* pristine Si(001)(2×1), band of the Si-H stretch of SiH bonded to two Cl and Ge (one mode per cell) at the reacting site after the step SiH2Cl2(g) → SiHCl2* + H* (at the two atoms of one dimer (bare Si and bare Ge)), in-plane cell area of 2.4 nm²: DFT-PBEsol (remark: not checked against measurements; the product may have lower forms; rough, from few k-points) IR intensity per cell summed over both in-plane directions 150 km/mol
* hydroxylated (101) face of α-cristobalite SiO2 with 4.9 OH nm⁻² present as single silanols, band of the bend of OH bonded to Si (mixed with the motion of the slab's own bonds; Si-O stretch of OH bonded to Si; 2 modes per cell) at the reacting site before the step O-H* + Ru(EtCp)(dmpd) → O-Ru(EtCp)* + Hdmpd (dmpd = 2,4-dimethylpentadienyl), in-plane cell area of 1.6 nm²: r2SCAN+rVV10 (remark: not checked against measurements) infrared band strength per cell for out-of-plane polarisation 2.3 km/mol
* β-Si3N4(0001) with 6.0 NH2 and 6.0 NH per nm², band of the C-H stretch of CH3 bonded to N (mixed with the symmetric C-H stretch of CH2 bonded to C and N; the 4th highest in wavenumber of 4 such; 2 modes per cell) at the reacting site after the step N-H* + Hf(NEtMe)4 → N-Hf(NEtMe)3* + HNEtMe, 1.5 nm² cell: r2SCAN+rVV10 (remark: not checked against measurements; the product may have lower forms) infrared band strength per cell for out-of-plane polarisation 1.1 km/mol